crystal  space group  method  remark  direct absorption onset at α = 1 μm⁻¹ [eV]  calculated E_onset − E_g [eV]  direct absorption onset at α = 10 μm⁻¹ [eV]  absorption coefficient at 589 nm from direct transitions [per μm]  ideal solar conversion efficiency of a 0.5 micron thick PV cell without phonon-assisted absorption [%]
Cs3YF6  I4/mmm, no. 139  r2SCAN shifted to the HSE06 gap  -  7.55  0.24  9.38  0.00  0.0
C5H9NO4  Ibam, no. 72  r2SCAN+rVV10 shifted to the HSE06 gap  -  5.18  0.00  5.21  0.00  0.0
CdThTeO6  P-31c  r2SCAN shifted to the HSE06 gap  -  5.10  0.50  6.03  0.00  0.0
C16H24Mn2N2O10  P-1, no. 2  r2SCAN+rVV10 shifted to the HSE06 gap  -  4.63  0.18  6.29  0.00  0.0
TmNpO4  R-3m, no. 166  r2SCAN shifted to the HSE06 gap  4f levels left out  2.87  0.31  2.93  0.00  5.4
SrMgGe2O6  C2/c, no. 15  r2SCAN shifted to the HSE06 gap  -  5.32  0.11  6.18  0.00  0.0
K2NaSbCl6  P21/c  r2SCAN+rVV10 shifted to the HSE06 gap  -  4.27  0.09  4.39  0.00  0.0
CoMn2O6  C2/m  r2SCAN+U+rVV10 shifted to the HSE06 gap  -  2.95  0.40  3.22  0.00  4.3
C6H14N4O6Zn  P-1, no. 2  r2SCAN+rVV10 shifted to the HSE06 gap  -  6.67  0.09  7.25  0.00  0.0
BaMoF5  P212121  r2SCAN+U shifted to the HSE06 gap  -  4.91  0.89  7.84  0.00  0.0
Li2SnSiS4  Cm, no. 8  r2SCAN shifted to the HSE06 gap  -  2.92  0.08  3.06  0.00  5.4
TlLuBeS3  Cmcm, no. 63  r2SCAN shifted to the HSE06 gap  -  3.51  0.47  3.97  0.00  1.1
C20H22Cl2CuN2O2  P-1, no. 2  r2SCAN+rVV10 shifted to the HSE06 gap  -  3.53  0.57  3.94  0.00  1.9
CaFeF4  C2/c, no. 15  r2SCAN+U shifted to the HSE06 gap  -  6.83  2.86  7.95  0.00  0.0
RbBe2B2O4(BO3)  Pmn21, no. 31  r2SCAN shifted to the HSE06 gap  -  7.06  0.40  8.40  0.00  0.0
Ba2La4Ti5O18  R3m, no. 160  r2SCAN shifted to the HSE06 gap  -  4.01  0.09  4.48  0.00  0.0